Computed values

When LiPuSb [P6₃/mmc] is calculated with DFT (PBE), the total magnetic moment per atom is 1.99 μ_B/atom.
When LiAgCdO₂ [C2/m] is calculated with HSE06 hybrid DFT, the calculated band-gap energy is 1.91 eV.
We ran r2SCAN meta-GGA on Cs₂AgCoI₆ [Fm3̄m] (spin-unpolarized) and found that its cell volume per atom is 37.0 Å^3/atom.
We ran r2SCAN meta-GGA on CrVO3(AsO4) [P1] and found that its mass density is 3.93 g/cm3, its formation energy ΔEcp relative to the most competing phases is 53 meV/atom and its cohesive energy of the solid is 5.00 eV per atom.
When Tl₃FeF₆ [P2₁/c] is calculated with r2SCAN+rVV10, the cell volume per atom is 17.8 Å^3/atom.
When KPdF₃ [Pm3̄m] is calculated with r2SCAN meta-GGA, the formation energy per atom is -2.12 eV per atom.
We ran r2SCAN meta-GGA on Na₂AgFeF₆ [P2₁/c] and found that its calculated minimum vertical gap between the valence and conduction bands is 1.70 eV.
When LiScTe2 [I-42d] is calculated with r2SCAN+rVV10, the cell volume per atom is 33.3 Å^3/atom.
When Sc₂ZrP₂ [P3̄m1] is calculated with rev-vdW-DF2, the mass density is 4.05 g/cm3, the formation energy ΔEcp relative to the most competing phases is 115 meV/atom and the electronic density of states at the Fermi level N(EF) is 0.35 per eV per atom.
When Ta₅B₃C [P6₃/mcm] is calculated with r2SCAN meta-GGA, the formation energy per atom is -0.54 eV per atom.
We ran r2SCAN meta-GGA on Pa2O4Se [R-3m] and found that its mass density is 10.06 g/cm3 and its cohesive energy of the solid is 7.22 eV per atom.
When lithium iron hydroxyphosphate [P1̄] is calculated with r2SCAN+rVV10, the mass density is 3.36 g/cm3, the formation energy ΔEcp relative to the most competing phases is -13 meV/atom and the cohesive energy of the solid is 5.06 eV per atom. Measurements on LiFe(PO4)(OH) (P-1) find a density of 3.29 g/cm³ (tavorite, measured specific gravity).